First-principles data

According to transition-state theory with Eckart tunneling on ωB97M-V//ωB97X-D3(BJ), the homogeneous gas reaction in which PtCl2(CO)2 and Ga(CH3)3 swap ligands to yield Pt(CH3)Cl(CO)2 and Ga(CH3)2Cl (remark: not checked against measurements) has a log10 of the reaction probability per collision (100 °C, high-pressure limit) of -10.7, a log10 of the reaction probability per collision (200 °C, high-pressure limit) of -9.7, a log10 of the reaction probability per collision (300 °C, high-pressure limit) of -9.0 and a log10 of the reaction probability per collision (400 °C, high-pressure limit) of -8.5.
According to transition-state theory with Eckart tunneling on ωB97M-V//ωB97X-D3(BJ), HfCl4 + CH3CH(CH3)OH → Hf(CH3CH(CH3)O)Cl3 + HCl (protonolysis, gas phase) (remark: this method missed its lab check on rates) has a log10 of the reaction probability per collision (100 °C, high-pressure limit) of -4.2, a log10 of the reaction probability per collision (200 °C, high-pressure limit) of -4.5, a log10 of the reaction probability per collision (300 °C, high-pressure limit) of -4.6 and a log10 of the reaction probability per collision (400 °C, high-pressure limit) of -4.7.